1. NbSi₂ in No. 180, Cu impurity, rich limits set by the pure elements or spontaneous vacancies, ignoring other compounds: PBEsol on r²SCAN geometries (remark: the same calculation in r2SCAN missed its lab check; this route is in doubt) equilibrium activation energy of diffusion by Nb vacancies, from its most stable site (Nb-rich) 11.22 eV, equilibrium activation energy of diffusion by Nb vacancies, from its most stable site (Si-rich) 6.28 eV
2. Nb₂N in No. 162, Au impurity, rich limits set by the pure elements or spontaneous vacancies, ignoring other compounds: optB86b-vdW on r²SCAN geometries (remark: the same calculation in r2SCAN missed its lab check) equilibrium activation energy of diffusion by Nb vacancies, from its most stable site (Nb-rich) 5.93 eV, equilibrium activation energy of diffusion by Nb vacancies, from its most stable site (N-rich) 4.36 eV